InGa₄Al₂P₇ (space group R3m) was studied in r²SCAN, where its formation energy equals -0.5 eV per atom.
Within MACE-MPA-0 (machine-learned potential), Ta₄NiAl (space group I422) is found to have a formation energy of -0.2 eV per atom.
Within r²SCAN, Hf₃ZrSe₈ (space group P2/m) is found to have a formation energy of -1.4 eV per atom.
Within HSE06, TaTiZnGa (space group I4̄m2) is found to have a formation energy of -0.3 eV per atom.